DFT results

Formula & Space group & System & Functional & Remark & Result \\
\hline
hexagonal La$_{2}$O$_{3}$ & - & B$_{i}$ diffusion, -1 charge state, unpaired electrons: 2 & HSE06 hybrid DFT & If the spin changes on the way, to 0 unpaired electrons, the barrier in r2SCAN could be as low as 1.32 eV; If the spin changes on the way, to 0 unpaired electrons, the barrier in HSE06 could be as low as 1.39 eV & E$_{mig}$ within the (0 0 1) plane 1.91 eV \\
rhombohedral LiTaO$_{3}$ & - & O vacancy diffusion, +2 charge state & CCSD(T) embedded in RPA+ & not checked against measurements & migration barrier for a nearest-neighbor hop of 2.72 Å 0.92 eV \\
4H-SiC & - & Ga$_{i}$ diffusion, +1 charge state & HSE06 hybrid DFT & - & E$_{mig}$ within the (0 0 1) plane 1.79 eV \\
Te1 Zn1 & - & Fe$_{i}$ diffusion, neutral, unpaired electrons: 2 & r2SCAN meta-GGA & The search reached its limit of time before it had tried every likely hop, so a lower path is likelier than usual; By HSE06's final energies the form with 4 unpaired electrons is 0.06 eV lower, but its own barrier failed a test; this method missed its lab check & migration barrier in all three dimensions 0.47 eV \\
Ir3 O8 Ru1 & Immm & O vacancy diffusion, path: the easiest & r2SCAN on a learned potential's paths & - & migration energy 3.19 eV \\
Al2O3 & - & Au migration by the interstitial mechanism, θ-phase, charge +1 & RPA+ on HSE06's orbitals & this method missed its lab check & migration energy barrier in the [0 1 0] direction 0.40 eV \\
fluorite-type CaF$_{2}$ & - & Pt$_{i}$ diffusion, +2 charge state & r2SCAN meta-GGA & - & energy barrier for three-dimensional migration 2.00 eV \\
tetragonal scheelite BiVO$_{4}$ & - & Bi vacancy diffusion, ion charge: 3, path: the easiest & HSE06 on a learned potential's paths & - & migration energy 2.46 eV \\
Si & - & Be$_{i}$ diffusion, +2 charge state & r2SCAN meta-GGA & The lowest form's or the saddle's largest moves, in the smaller cell and then in HSE06, add up to over 0.8 Å, so HSE06's value is less sure & energy barrier for three-dimensional migration 0.04 eV \\
Cl1 Na1 & - & Na vacancy diffusion, -1 charge state & CCSD(T) embedded in RPA+ & - & migration barrier for a nearest-neighbor hop of 3.97 Å 0.66 eV \\
YF3 & Pnma & O migration by the interstitial mechanism, orthorhombic, charge -2 & r2SCAN meta-GGA & - & E$_{mig}$ within the (1 0 0) plane 0.98 eV; activation barrier for 3D migration (upper bound) 1.31 eV \\
HfO2 & Pca21 & Cu migration by the interstitial mechanism, polar orthorhombic, charge +1 & r2SCAN meta-GGA & - & energy barrier for migration along [0 0 1] 1.09 eV; two-dimensional migration barrier ΔE$_{m}$ in the (0 1 0) plane (upper limit) 1.60 eV; activation barrier for 3D migration (upper bound) 2.64 eV \\
ordered In$_{0.5}$Al$_{0.5}$Sb & P$\bar{4}$m2 & Al$_{i}$ diffusion, ion charge: 3, path: the easiest & HSE06 on a learned potential's paths & - & migration energy 0.77 eV \\
monoclinic ZrO$_{2}$ & - & Ru$_{i}$ diffusion, +4 charge state, unpaired electrons: 2 & RPA+ on r2SCAN's orbitals & this method missed its lab check & migration energy barrier in the [1 0 1] direction 3.05 eV \\
bulk 2H-WSe$_{2}$ & - & Cr$_{i}$ diffusion, +1 charge state, unpaired electrons: 5 & HSE06 hybrid DFT & - & E$_{mig}$ within the (0 0 1) plane 0.56 eV \\
As1 Ga1 & - & B$_{i}$ diffusion, -1 charge state & CCSD(T) embedded in RPA+ & The region's orbitals weren't clearly set apart from the rest in both structures, so the two regions may not be alike & migration barrier in all three dimensions 0.88 eV \\
ordered zinc-blende In$_{0.5}$Ga$_{0.5}$As & - & Ag$_{i}$ diffusion, +1 charge state & r2SCAN meta-GGA & - & migration barrier in all three dimensions 0.32 eV \\
BN & - & Li migration by the interstitial mechanism, hexagonal, charge +1 & CCSD(T) embedded in RPA+ & this method missed its lab check & E$_{mig}$ (within the (0 0 1) plane) 0.46 eV \\
wurtzite BeO & - & N$_{i}$ diffusion, -1 charge state & HSE06 hybrid DFT & - & energy barrier for three-dimensional migration 1.89 eV \\
ordered ferroelectric Hf$_{0.5}$Zr$_{0.5}$O$_{2}$ & - & Ta$_{i}$ diffusion, +5 charge state & HSE06 hybrid DFT & The r2SCAN search in the smaller supercell gave a path whose top lies 0.3 eV above this path's highest saddle in that same cell; r2SCAN's barrier changed by -0.65 eV from the smaller supercell to the larger, so it may not be converged in the cell's size & energy barrier for migration along [1 0 $\bar{1}$] 2.62 eV \\
WS2 & P63/mmc & Co migration by the interstitial mechanism, bulk 2H, charge +1, unpaired electrons: 2 & r2SCAN meta-GGA & - & E$_{mig}$ within the (0 0 1) plane 0.54 eV \\
β-Ga$_{2}$O$_{3}$ & - & Mo$_{i}$ diffusion, +2 charge state, unpaired electrons: 2 & RPA+ on r2SCAN's orbitals & In r2SCAN a form with the displaced host atom further from the guest, or the host further rearranged, lies up to 0.3 eV below the lowest compact form; this method missed its lab check & migration energy barrier in the [0 1 0] direction 1.29 eV \\
Mn1 O8 Ta2 Zn2 & C2/c & Zn vacancy diffusion, ion charge: 2, path: the easiest & HSE06 on a learned potential's paths & - & migration energy 0.69 eV \\
zircon-type HfSiO$_{4}$ & - & Ga$_{i}$ diffusion, +3 charge state & r2SCAN meta-GGA & - & energy barrier for migration along [0 0 1] 0.32 eV; activation barrier for 3D migration (upper bound) 1.79 eV \\
As7 Bi1 Ga8 & F$\bar{4}$3m & Ga vacancy diffusion, ion charge: 3, path: the easiest & r2SCAN on a learned potential's paths & - & migration energy 1.92 eV \\
high-pressure δ-V$_{2}$O$_{5}$ & - & O vacancy diffusion, ion charge: -2, path: the easiest & HSE06 on a learned potential's paths & - & migration energy 0.72 eV \\
O1 Ti6 & P$\bar{3}$1c & O$_{i}$ diffusion, path: the easiest & r2SCAN on a learned potential's paths & - & migration energy 2.28 eV \\
Ga1 N1 & - & Ga vacancy diffusion, -3 charge state & RPA+ on HSE06's orbitals & not checked against measurements & single-hop diffusion barrier at the second-shortest hop distance of 3.18 Å 2.09 eV \\
Zn4Te3Se & P-43m & Zn migration by the interstitial mechanism, charge: 2, path: the easiest & HSE06 on a learned potential's paths & - & migration energy 0.54 eV \\
Mg1 O1 & - & diffusion of O-site F via O vacancies, +3 charge state & r2SCAN meta-GGA & The guest and the vacancy have formal charges of one sign, so they may repel, and be kept together only by the definition & energy barrier for three-dimensional migration 1.60 eV; energy of the highest-lying transition state in which the impurity atom moves 1.34 eV \\
Al1 As1 & - & Ar$_{i}$ diffusion, neutral & RPA+ on r2SCAN's orbitals & - & migration barrier in all three dimensions 1.22 eV \\
Ga1 P1 & - & diffusion of Ga-site Si via Ga vacancies, -2 charge state & RPA+ on r2SCAN's orbitals & this method missed its lab check & migration barrier in all three dimensions 2.57 eV \\